Mg3CdO4 (Pmmm), +0.75% [100] uniaxial strain
functional: r²SCAN+D3(BJ)
calculated energy gap: 2.6 eV